Relaxed structures from a DFT study of Al on C's site next to S on C's site in C (Fd-3m)

They can include metastable forms and reference structures, such as a clean host or a free molecule. Learned potentials proposed many of the starting structures, and made any amorphous part.

A periodic cell (AlC254S, charge +1), relaxed in DD-r2SCAN (17.3% exact exchange):
256
Lattice="-7.0916 7.0916 7.0916 7.0916 -7.0916 7.0916 7.0916 7.0916 -7.0916" pbc="T T T"
C 6.201 6.203 -6.202
C 7.087 5.32 -5.318
C 5.317 7.092 -5.316
C 6.202 4.432 -4.432
C 4.433 6.206 -4.432
C 3.549 3.547 -3.547
C 7.085 3.546 -3.545
C 5.318 5.319 -3.547
C 3.551 7.098 -3.546
C 2.666 2.663 -2.658
C 4.433 4.43 -2.663
C 7.966 4.435 -2.658
C 2.671 6.217 -2.662
C 6.203 6.205 -2.663
C 4.434 7.98 -2.663
C 9.71 2.656 -2.623
C 3.547 1.773 -1.773
C 7.083 1.772 -1.771
C 5.317 3.54 -1.779
C 1.79 3.557 -1.768
C 8.841 3.55 -1.755
C 3.55 5.318 -1.779
C 7.087 5.317 -1.777
C 5.318 7.089 -1.78
C 3.544 8.864 -1.779
C 10.579 1.757 -1.72
C 2.662 0.889 -0.884
C 6.2 0.887 -0.886
C 4.432 2.658 -0.887
C 7.963 2.656 -0.875
C 2.667 4.435 -0.884
C 6.201 4.42 -0.898
C 0.889 6.214 -0.883
C 4.434 6.194 -0.901
C 2.655 7.977 -0.897
C 9.708 0.887 -0.845
C 0.923 2.67 -0.849
C -0.002 0 0.003
C 3.546 0.003 -0.002
C 7.086 0.004 0.002
C 10.625 -0.005 0.018
C 1.79 1.777 0.018
C 5.316 1.773 0
C 8.84 1.771 0.024
C 3.548 3.544 0.001
C 7.084 3.541 0
C 0.004 3.557 0.018
C 1.772 5.318 0
C 5.32 5.295 -0.023
C 3.54 7.074 -0.022
C 1.752 8.862 -0.02
C 6.204 6.164 0.845
C 4.435 7.942 0.847
C 2.655 -0.881 0.884
C 6.206 -0.876 0.883
C 9.747 -0.889 0.895
C 0.887 0.889 0.89
C 4.431 0.889 0.887
C 7.966 0.889 0.899
C 11.519 0.885 0.894
C -0.886 2.663 0.894
C 2.668 2.659 0.896
C 6.2 2.657 0.888
C 9.745 2.658 0.894
C 0.887 4.435 0.895
C 4.432 4.425 0.882
C 7.979 4.423 0.883
C -0.89 6.217 0.899
C 2.655 6.197 0.883
C 0.875 7.977 0.883
C 2.626 9.747 0.854
C 0.88 11.527 0.884
C 5.334 7.039 1.716
C 3.455 8.783 1.683
C 3.544 -1.76 1.773
C 7.108 -1.751 1.769
C 10.639 -1.774 1.777
C 1.77 0.003 1.774
C 5.318 0.006 1.772
C 8.864 0.006 1.778
C -0.001 1.773 1.775
C 3.549 1.774 1.777
C 7.084 1.773 1.779
C 10.636 1.774 1.777
C -1.775 3.547 1.777
C 1.773 3.544 1.777
C 5.317 3.541 1.772
C 8.865 3.542 1.775
C -0.007 5.318 1.778
C 3.542 5.31 1.77
C 7.096 5.301 1.762
C -1.774 7.098 1.779
C 1.75 7.074 1.769
C -0.007 8.864 1.772
C -1.775 10.633 1.777
C 1.759 10.638 1.773
C 9.757 -2.655 2.661
C 2.626 -2.627 2.663
C 6.24 -2.62 2.663
C 0.876 -0.877 2.659
C 4.432 -0.876 2.66
C 7.988 -0.872 2.662
C -0.889 0.888 2.66
C 2.659 0.889 2.659
C 6.202 0.89 2.662
C 9.752 0.89 2.661
C -2.659 2.658 2.661
C 0.884 2.658 2.66
C 4.433 2.658 2.661
C 7.976 2.659 2.661
C -0.891 4.43 2.661
C 2.654 4.425 2.661
C 6.205 4.424 2.655
C -2.66 6.206 2.661
C 0.871 6.194 2.662
C 4.427 6.191 2.655
C 2.619 7.942 2.663
C -0.892 7.98 2.662
C -2.659 9.749 2.661
C 0.875 9.75 2.66
C 1.752 -1.753 3.549
C 5.321 -1.754 3.549
C 8.887 -1.75 3.548
C -0.005 0.004 3.544
C 3.544 0.006 3.546
C 7.093 0.007 3.547
C -1.774 1.773 3.545
C 1.772 1.773 3.544
C 5.318 1.774 3.546
C 8.864 1.774 3.546
C -3.543 3.542 3.545
C -0.007 3.54 3.545
C 3.544 3.541 3.545
C 7.09 3.543 3.545
C -1.776 5.319 3.546
C 1.749 5.295 3.548
C 5.313 5.307 3.541
C -3.544 7.092 3.545
C -0.008 7.089 3.547
C -1.775 8.864 3.546
C 1.753 8.861 3.549
C 3.455 -3.456 3.627
C 7.143 -3.489 3.562
C 3.488 7.039 3.562
C 8.019 -2.618 4.432
C 2.655 -0.876 4.434
C 6.21 -0.874 4.438
C 0.886 0.887 4.428
C 4.434 0.89 4.431
C 7.977 0.89 4.431
C -0.889 2.656 4.428
C 2.66 2.657 4.429
C 6.203 2.659 4.431
C 9.75 2.659 4.43
C -2.661 4.432 4.43
C 0.874 4.42 4.43
C 4.427 4.424 4.433
C 7.979 4.429 4.429
C -4.43 6.203 4.429
C -0.892 6.205 4.431
C 2.617 6.164 4.432
C 6.197 6.186 4.425
C -2.66 7.979 4.431
C 0.873 7.972 4.438
C -0.892 9.748 4.431
C 4.435 -2.62 4.468
C 6.342 -4.228 4.57
C 4.226 7.84 4.57
C 3.54 -1.751 5.336
C 7.099 -1.755 5.327
C 1.773 0.004 5.315
C 5.318 0.007 5.321
C 8.865 0.004 5.315
C 0.001 1.772 5.312
C 3.551 1.773 5.313
C 7.087 1.775 5.315
C -1.774 3.546 5.313
C 1.772 3.541 5.313
C 5.317 3.543 5.318
C 8.862 3.545 5.316
C -3.546 5.32 5.316
C -0.005 5.317 5.315
C 3.534 5.301 5.324
C 7.09 5.316 5.318
C -5.317 7.092 5.318
C -1.776 7.096 5.315
C 1.754 7.083 5.327
C 7.14 -5.273 5.368
C 5.334 -3.489 5.372
C 5.271 7.042 5.368
C 6.197 -6.198 6.224
C 4.427 -4.428 6.22
C 2.655 -2.656 6.213
C 6.204 -2.618 6.247
C 0.889 -0.89 6.196
C 4.434 -0.872 6.216
C -0.882 0.881 6.193
C 2.671 0.889 6.194
C 6.203 0.89 6.205
C -2.66 2.659 6.195
C 0.897 2.656 6.191
C 4.433 2.659 6.204
C 7.968 2.659 6.196
C -4.436 4.435 6.2
C -0.886 4.435 6.195
C 2.655 4.423 6.207
C 6.201 4.429 6.207
C -2.661 6.214 6.196
C 0.876 6.202 6.209
C 4.421 6.168 6.243
C 5.313 -5.314 7.103
C 3.542 -3.543 7.101
C 1.772 -1.773 7.092
C 5.32 -1.75 7.115
C 0.007 -0.009 7.074
C 3.55 0.006 7.092
C 7.087 0.004 7.093
C -1.771 1.77 7.073
C 1.795 1.771 7.069
C 5.318 1.774 7.092
C -3.547 3.546 7.079
C 3.547 3.542 7.093
C 7.087 3.545 7.09
C 0.016 3.55 7.069
C -5.322 5.32 7.09
C -1.771 5.338 7.072
C 1.772 5.318 7.092
C 5.313 5.301 7.11
C 0.927 0.887 7.936
C -0.852 2.656 7.939
C -2.657 4.465 7.945
C 4.432 -2.655 7.986
C 2.667 -0.889 7.975
C 4.433 0.89 7.98
C 2.666 2.658 7.974
C 6.202 2.659 7.978
C 0.893 4.435 7.975
C 4.432 4.423 7.988
C 0.052 1.757 8.807
C -1.693 3.635 8.775
C 3.548 -1.774 8.867
C 1.79 -0.005 8.854
C 3.549 1.774 8.864
C 1.781 3.549 8.862
C -0.749 0.748 9.546
C 0.923 -0.924 9.74
C 2.666 0.885 9.747
C 0.9 2.664 9.747
C 2.668 -2.669 9.752
S -2.644 2.643 9.767
C 1.79 -1.791 10.633
C 0.048 -0.05 10.591
C 1.783 1.778 10.633
Al -1.453 1.452 10.959
C 0.904 0.893 11.517
C 0.882 -0.883 13.294

A periodic cell (AlC254S, net moment 1 μB), relaxed in DD-r2SCAN (17.3% exact exchange):
256
Lattice="-7.0916 7.0916 7.0916 7.0916 -7.0916 7.0916 7.0916 7.0916 -7.0916" pbc="T T T"
C 7.085 5.321 -5.318
C 5.318 7.093 -5.317
C 6.201 4.433 -4.432
C 4.435 6.209 -4.431
C 3.55 3.547 -3.547
C 5.318 5.321 -3.545
C 3.554 7.101 -3.543
C 9.722 2.65 -2.651
C 2.667 2.662 -2.659
C 4.433 4.43 -2.663
C 7.968 4.435 -2.663
C 2.674 6.218 -2.661
C 6.202 6.208 -2.659
C 4.434 7.982 -2.656
C 2.661 9.751 -2.656
C 3.547 1.774 -1.774
C 7.082 1.772 -1.772
C 5.317 3.54 -1.779
C 8.849 3.546 -1.77
C 1.791 3.555 -1.767
C 3.55 5.317 -1.778
C 7.088 5.317 -1.777
C 5.316 7.093 -1.77
C 3.544 8.864 -1.769
C 1.772 10.634 -1.77
C 10.588 1.753 -1.736
C 2.662 0.889 -0.885
C 6.202 0.891 -0.887
C 9.714 0.889 -0.854
C 0.919 2.663 -0.855
C 4.432 2.658 -0.887
C 7.968 2.657 -0.883
C 2.666 4.432 -0.884
C 6.202 4.421 -0.897
C 0.886 6.21 -0.884
C 4.43 6.191 -0.897
C 2.649 7.972 -0.894
C 3.547 0.007 -0.003
C 7.093 0.012 0
C 10.632 -0.003 0.012
C 1.788 1.776 0.016
C 5.317 1.775 0
C 8.847 1.774 0.017
C 3.548 3.542 0.002
C 7.088 3.542 -0.003
C 0.001 3.55 0.012
C 1.767 5.31 0
C 5.319 5.295 -0.02
C 3.532 7.064 -0.018
C 1.733 8.854 -0.025
C 2.657 -0.878 0.884
C 6.219 -0.86 0.883
C 9.755 -0.882 0.893
C 13.293 -0.888 0.888
C 0.886 0.889 0.888
C 4.433 0.892 0.886
C 7.974 0.897 0.896
C 11.522 0.887 0.89
C -0.889 2.66 0.89
C 2.666 2.657 0.895
C 6.204 2.659 0.887
C 9.749 2.66 0.889
C 0.88 4.427 0.893
C 4.432 4.423 0.883
C 7.981 4.424 0.882
C 2.643 6.184 0.885
C 6.2 6.166 0.851
C 4.402 7.932 0.866
C 0.859 7.963 0.883
C 2.594 9.717 0.857
C 0.876 11.524 0.884
C 5.328 7.039 1.729
C 3.346 8.701 1.697
C 3.551 -1.75 1.77
C 10.642 -1.771 1.776
C 7.142 -1.718 1.774
C 1.769 0.005 1.773
C 5.324 0.013 1.771
C 8.878 0.019 1.777
C -0.003 1.772 1.774
C 3.548 1.775 1.777
C 7.089 1.777 1.777
C 10.64 1.777 1.776
C 1.77 3.54 1.776
C 5.318 3.542 1.772
C 8.868 3.543 1.774
C -0.02 5.304 1.777
C 3.538 5.304 1.771
C 7.097 5.301 1.764
C 1.717 7.04 1.774
C -1.779 7.093 1.777
C -0.015 8.858 1.771
C -1.776 10.634 1.777
C 1.749 10.631 1.77
C 9.762 -2.652 2.661
C 2.622 -2.623 2.656
C 6.282 -2.573 2.662
C 0.873 -0.875 2.659
C 4.437 -0.869 2.659
C 8.009 -0.852 2.66
C -0.89 0.889 2.661
C 2.657 0.89 2.66
C 6.207 0.896 2.661
C 9.76 0.897 2.661
C -2.659 2.657 2.662
C 0.881 2.655 2.661
C 4.433 2.658 2.66
C 7.98 2.661 2.661
C -0.899 4.422 2.661
C 2.651 4.42 2.661
C 6.207 4.425 2.657
C -2.662 6.202 2.661
C 0.851 6.173 2.66
C 4.423 6.185 2.659
C 2.572 7.899 2.662
C -0.897 7.975 2.661
C -2.659 9.749 2.66
C 0.868 9.745 2.659
C 1.749 -1.751 3.542
C 5.334 -1.743 3.545
C 8.894 -1.745 3.548
C -0.007 0.006 3.546
C 3.545 0.008 3.545
C 7.099 0.015 3.546
C -1.774 1.773 3.549
C 1.77 1.773 3.546
C 5.318 1.776 3.545
C 8.867 1.777 3.548
C -3.541 3.54 3.548
C -0.011 3.536 3.548
C 3.544 3.54 3.545
C 7.092 3.543 3.546
C -1.779 5.314 3.548
C 1.744 5.288 3.548
C 5.314 5.307 3.543
C -3.545 7.089 3.546
C -0.016 7.082 3.546
C 1.741 8.848 3.545
C -1.777 8.864 3.545
C -0.009 10.637 3.545
C 3.464 -3.465 3.581
C 7.154 -3.482 3.563
C 3.481 7.028 3.563
C 4.441 -2.632 4.441
C 8.024 -2.617 4.433
C 2.655 -0.877 4.429
C 6.213 -0.868 4.438
C 0.883 0.888 4.433
C 4.434 0.891 4.43
C 7.979 0.893 4.432
C -0.891 2.656 4.435
C 2.66 2.657 4.429
C 6.202 2.659 4.43
C -2.661 4.43 4.436
C 0.873 4.417 4.431
C 4.428 4.424 4.433
C 7.982 4.427 4.433
C -4.429 6.2 4.433
C -0.894 6.203 4.432
C 2.616 6.158 4.433
C 6.201 6.189 4.425
C -2.66 7.98 4.43
C 0.867 7.969 4.438
C -0.893 9.748 4.43
C 6.351 -4.247 4.563
C 4.246 7.831 4.563
C 3.544 -1.759 5.321
C 7.1 -1.756 5.325
C 1.773 0.003 5.315
C 5.318 0.008 5.319
C 8.864 0.003 5.315
C -0.003 1.774 5.322
C 3.55 1.773 5.313
C 7.083 1.775 5.312
C -1.774 3.547 5.323
C 1.774 3.54 5.314
C 5.317 3.543 5.318
C -3.544 5.319 5.322
C -0.004 5.318 5.315
C 3.536 5.3 5.324
C 7.091 5.315 5.318
C -5.316 7.091 5.318
C -1.776 7.099 5.312
C 1.754 7.082 5.325
C 7.136 -5.283 5.355
C 5.338 -3.497 5.356
C 5.282 7.046 5.355
C 6.199 -6.201 6.212
C 4.43 -4.431 6.209
C 2.658 -2.66 6.202
C 6.202 -2.623 6.238
C 0.887 -0.889 6.198
C 4.433 -0.878 6.209
C -0.889 0.888 6.212
C 2.67 0.888 6.194
C 6.199 0.889 6.204
C -2.661 2.66 6.213
C 0.899 2.66 6.195
C 4.432 2.658 6.204
C 7.96 2.655 6.194
C -4.431 4.43 6.214
C -0.882 4.441 6.198
C 2.659 4.424 6.207
C 6.201 4.428 6.207
C -2.657 6.222 6.194
C 0.88 6.205 6.208
C 4.428 6.171 6.236
C 7.089 -7.091 7.091
C 5.315 -5.317 7.095
C 3.544 -3.545 7.092
C 1.773 -1.775 7.088
C 5.316 -1.756 7.109
C 0.004 -0.006 7.081
C 3.549 0.002 7.089
C 7.078 -0.003 7.092
C -1.785 1.784 7.107
C 1.795 1.771 7.072
C 5.315 1.773 7.091
C -3.539 3.538 7.105
C 3.548 3.542 7.094
C 7.084 3.544 7.089
C 0.027 3.558 7.073
C -5.32 5.319 7.094
C 1.78 5.324 7.091
C 5.314 5.302 7.107
C -1.764 5.357 7.066
C 0.924 0.89 7.943
C -2.627 4.496 7.949
C 4.431 -2.659 7.981
C 2.666 -0.89 7.973
C 6.194 -0.884 7.987
C 4.431 0.887 7.978
C -0.842 2.688 7.958
C 2.667 2.659 7.975
C 6.198 2.658 7.978
C 0.906 4.448 7.977
C 4.433 4.425 7.987
C 0.051 1.762 8.82
C -1.611 3.744 8.789
C 5.313 -3.55 8.867
C 3.548 -1.777 8.865
C 1.789 -0.007 8.856
C 3.549 1.772 8.864
C 1.786 3.552 8.863
C -0.735 0.734 9.57
S -2.693 2.692 9.58
C 0.925 -0.926 9.747
C 2.666 0.884 9.748
C 2.67 -2.671 9.753
C 0.905 2.668 9.75
C 1.793 -1.794 10.635
C 0.049 -0.05 10.599
C 1.784 1.776 10.635
Al -1.58 1.579 10.819
C 0.901 0.889 11.517
C 0.884 -0.885 13.295

A periodic cell (AlC254S, charge -1), relaxed in DD-r2SCAN (17.3% exact exchange):
256
Lattice="-7.0916 7.0916 7.0916 7.0916 -7.0916 7.0916 7.0916 7.0916 -7.0916" pbc="T T T"
C 7.085 5.321 -5.32
C 5.319 7.095 -5.318
C 6.201 4.433 -4.432
C 4.437 6.211 -4.429
C 3.551 3.548 -3.547
C 5.318 5.322 -3.544
C 3.556 7.104 -3.54
C 2.667 2.662 -2.659
C 4.433 4.431 -2.662
C 7.971 4.434 -2.667
C 2.675 6.218 -2.659
C 6.202 6.21 -2.655
C 4.434 7.984 -2.649
C 2.662 9.752 -2.65
C 3.547 1.775 -1.774
C 7.082 1.772 -1.774
C 5.317 3.541 -1.779
C 8.856 3.543 -1.782
C 1.791 3.554 -1.768
C 3.55 5.316 -1.777
C 7.089 5.318 -1.777
C 5.315 7.096 -1.762
C 3.543 8.865 -1.758
C 1.772 10.633 -1.764
C 10.594 1.75 -1.748
C 2.661 0.89 -0.886
C 6.203 0.896 -0.888
C 9.719 0.89 -0.861
C 0.914 2.659 -0.862
C 4.432 2.659 -0.888
C 7.973 2.659 -0.889
C 2.664 4.429 -0.884
C 6.203 4.422 -0.897
C 4.426 6.189 -0.894
C 2.642 7.967 -0.891
C 3.548 0.009 -0.003
C 7.101 0.022 -0.001
C 10.637 0.001 0.007
C 1.785 1.776 0.013
C 5.318 1.777 -0.001
C 8.852 1.778 0.012
C -0.002 3.546 0.007
C 3.547 3.542 0.002
C 7.091 3.543 -0.006
C 1.761 5.303 0
C 5.318 5.297 -0.018
C 3.523 7.055 -0.015
C 1.713 8.842 -0.029
C 2.661 -0.877 0.885
C 9.762 -0.875 0.891
C 13.294 -0.886 0.887
C 6.234 -0.845 0.881
C 0.885 0.888 0.887
C 4.434 0.895 0.886
C 7.982 0.905 0.893
C 11.525 0.89 0.887
C 2.663 2.656 0.894
C 6.206 2.662 0.885
C 9.752 2.662 0.886
C 0.874 4.42 0.891
C 4.43 4.422 0.884
C 7.981 4.426 0.881
C 2.63 6.172 0.886
C 6.196 6.17 0.857
C 0.843 7.948 0.881
C 4.371 7.92 0.88
C 2.564 9.683 0.857
C 0.876 11.521 0.885
C 5.32 7.042 1.737
C 3.273 8.641 1.708
C 10.645 -1.767 1.776
C 3.561 -1.745 1.768
C 7.167 -1.692 1.778
C 1.769 0.005 1.772
C 5.33 0.02 1.771
C 8.89 0.031 1.778
C -0.005 1.771 1.774
C 3.547 1.776 1.776
C 7.094 1.782 1.777
C 10.644 1.78 1.775
C 1.766 3.537 1.776
C 5.319 3.543 1.772
C 8.87 3.544 1.773
C -0.032 5.292 1.778
C 3.533 5.301 1.772
C 7.097 5.304 1.765
C 1.691 7.015 1.778
C -0.021 8.852 1.771
C -1.777 10.635 1.776
C 1.744 10.621 1.768
C 2.628 -2.63 2.649
C 9.765 -2.649 2.66
C 6.316 -2.54 2.665
C 0.874 -0.875 2.658
C 4.443 -0.865 2.659
C 8.025 -0.836 2.659
C -0.89 0.889 2.663
C 2.657 0.89 2.66
C 6.21 0.9 2.66
C 9.766 0.904 2.662
C -2.659 2.657 2.664
C 0.879 2.654 2.662
C 4.432 2.659 2.659
C 7.982 2.664 2.662
C -0.905 4.416 2.662
C 2.648 4.417 2.66
C 6.207 4.426 2.657
C 0.835 6.157 2.659
C 4.418 6.182 2.661
C 2.538 7.866 2.665
C -0.901 7.972 2.66
C -2.66 9.75 2.659
C 0.863 9.739 2.659
C 3.483 -3.484 3.547
C 1.752 -1.753 3.535
C 5.347 -1.735 3.543
C 8.898 -1.741 3.549
C -0.007 0.006 3.547
C 3.547 0.009 3.543
C 7.105 0.021 3.546
C 1.768 1.772 3.548
C 5.318 1.778 3.543
C 3.543 3.54 3.544
C 7.093 3.545 3.547
C 1.74 5.284 3.549
C 5.314 5.307 3.544
C -3.546 7.089 3.547
C -0.022 7.077 3.546
C 1.733 8.836 3.543
C -1.779 8.864 3.543
C -0.01 10.635 3.543
C 7.16 -3.477 3.564
C -1.775 1.774 3.554
C 8.871 1.781 3.55
C -3.541 3.54 3.552
C -0.013 3.534 3.552
C -1.782 5.312 3.55
C 3.476 7.022 3.564
C 4.447 -2.642 4.421
C 8.027 -2.617 4.435
C 2.656 -0.88 4.425
C 6.215 -0.863 4.438
C 0.881 0.888 4.436
C 4.433 0.892 4.429
C 7.979 0.896 4.432
C -0.893 2.656 4.442
C 2.66 2.657 4.429
C 6.2 2.66 4.428
C -2.661 4.429 4.442
C 0.872 4.415 4.432
C 4.428 4.424 4.433
C 7.983 4.427 4.435
C -4.429 6.199 4.435
C -0.897 6.203 4.432
C 2.616 6.155 4.435
C 6.203 6.194 4.424
C -2.661 7.982 4.428
C 0.862 7.967 4.438
C -0.893 9.749 4.429
C 2.641 9.735 4.421
C 6.345 -4.266 4.548
C 4.265 7.837 4.548
C 7.128 -5.288 5.343
C 5.341 -3.503 5.344
C 3.548 -1.766 5.31
C 7.1 -1.756 5.323
C 1.773 0.001 5.315
C 5.318 0.009 5.318
C 8.863 0.001 5.316
C -0.005 1.776 5.33
C 3.549 1.773 5.313
C 7.079 1.775 5.311
C -1.774 3.548 5.334
C 1.775 3.54 5.315
C 5.316 3.543 5.318
C -3.543 5.318 5.328
C -0.002 5.32 5.316
C 3.537 5.3 5.324
C 7.09 5.316 5.317
C -5.317 7.092 5.317
C -1.777 7.103 5.311
C 1.755 7.082 5.323
C 5.287 7.054 5.343
C 6.2 -6.201 6.203
C 4.431 -4.432 6.201
C 2.661 -2.662 6.194
C 6.2 -2.628 6.231
C 0.886 -0.887 6.2
C 4.432 -0.882 6.203
C 7.973 -0.885 6.208
C -0.895 0.893 6.227
C 2.668 0.888 6.195
C 6.195 0.887 6.203
C -2.663 2.662 6.231
C 0.901 2.664 6.198
C 4.431 2.658 6.204
C 7.952 2.652 6.192
C -4.428 4.427 6.224
C -0.876 4.448 6.201
C 2.662 4.426 6.207
C 6.201 4.429 6.206
C -2.653 6.23 6.192
C 0.884 6.209 6.208
C 4.432 6.176 6.23
C 5.316 -5.318 7.089
C 3.545 -3.547 7.087
C 1.774 -1.775 7.085
C 5.313 -1.762 7.104
C 0.001 -0.002 7.087
C 3.547 -0.001 7.086
C 7.068 -0.01 7.091
C -1.798 1.797 7.138
C 1.794 1.772 7.074
C 5.313 1.772 7.091
C -3.531 3.53 7.131
C 3.549 3.543 7.094
C 7.081 3.543 7.088
C 0.036 3.568 7.077
C -5.319 5.317 7.096
C 1.788 5.329 7.091
C 5.315 5.305 7.104
C -1.752 5.377 7.063
C 0.921 0.894 7.949
C -2.593 4.526 7.949
C 6.201 -4.434 7.979
C 4.428 -2.662 7.978
C 2.665 -0.891 7.972
C 6.186 -0.892 7.985
C 4.429 0.884 7.977
C -0.83 2.719 7.971
C 2.668 2.66 7.975
C 6.196 2.656 7.978
C 4.435 4.427 7.985
C 0.918 4.46 7.977
C 0.049 1.77 8.829
C -1.55 3.817 8.799
C 5.31 -3.553 8.867
C 3.546 -1.779 8.865
C 1.787 -0.006 8.857
C 5.309 -0.003 8.868
C 3.548 1.771 8.863
C 1.79 3.557 8.864
S -2.739 2.737 9.4
C -0.739 0.738 9.59
C 2.665 0.884 9.749
C 2.67 -2.671 9.755
C 0.923 -0.924 9.75
C 4.427 -0.892 9.753
C 0.908 2.672 9.753
C 1.792 -1.794 10.636
C 0.044 -0.045 10.602
C 1.783 1.776 10.635
Al -1.683 1.682 10.704
C 0.897 0.888 11.516
C 0.885 -0.886 13.296
C -0.003 0.002 14.18
